When the (001) surface of CaMgIn in P4/nmm (16.4 Å thin film) is calculated with DFT (PBEsol) (remark: doubtful), the specific surface energy is 0.5 J/m².